Li3DyMg4 (#229)
functional: r2SCAN
remark: 4f moments left out; the magnetic order is undecided
maximum atomic magnetic moment μ_max: 0.56 μ_B

La2ZrS5 (Pnma), (011) surface
functional: r²SCAN+rVV10
surface energy: 0.78 J/m2

AgBr2 (#129), (114) face
functional: r²SCAN+rVV10
remark: perhaps lowered by a distortion
surface energy: 0.25 J/m2

B1 CrN
functional: Meep, on r²SCAN with the gap of HSE06
WGP ER (λ = 365 nm): 25.1 dB
wire grid polarizer transmission (365 nm): 67 %

MgGe (#123)
functional: r²SCAN, from the optical spectrum
intraband plasma frequency: 10.13 eV

CsKFe2Si2O8 (#4)
functional: r²SCAN+U+rVV10
V/N: 15.4 A^3/atom

ThRu3C (#221)
functional: r²SCAN+rVV10
total magnetic moment per atom: 0.00 μ_B/atom

ZrSiTe (P4/nmm), spin-orbit: if heavy
functional: the bands' velocities (r²SCAN, with PBEsol's spin-orbit correction)
ħω_p (r2SCAN, incl. any SOC correction): 2.94 eV

Mo2SeS3 (#156)
functional: a thermal average over PBEsol's bands (fitted to HSE06's)
conductivity effective mass of holes from the HSE06 band structure: 0.699 m₀

Pt2Ga3Ge (Pnma)
functional: r²SCAN, from the optical spectrum
intraband plasma frequency: 6.26 eV

In4SeS4 (#87)
functional: PBEsol
bulk modulus B_0: 62 GPa

rutile HfO2, temperature: 300
functional: r2SCAN
r2SCAN Boltzmann-transport lattice thermal conductivity κ_l along the best-conducting direction at 300 K: 34.50 W m-1 K-1
isotope-pure κ_ph at T = 300 K, averaged over directions (BTE, r2SCAN): 26.61 W m-1 K-1
four-phonon (4ph) share of scattering among the phonons responsible for heat transport at 300 K from the Peierls–Boltzmann equation in r2SCAN: 5.1 %
cutoff MFP giving half of the total lattice thermal conductivity at 300 K by the BTE with the r2SCAN meta-GGA: 55.5 nm
κ_L along a at 300 K (BTE, r2SCAN): 22.44 W m-1 K-1
κ_L along b at 300 K (r2SCAN, phonon BTE): 22.44 W m-1 K-1
experimental value: HfO2 (phase not stated): thermal conductivity = 1.14 W/(m K) (298 to 698 K)